{"formula": "Fe7 Sc2", "sg": "C2/m", "xc": "PET-OMat-S (machine-learned potential)", "formation energy per atom [eV/atom]": -0.1}
{"formula": "Cd1 La1 P1 S1", "sg": "R-3m", "xc": "BEEF-vdW", "formation energy per atom [eV/atom]": -1.2}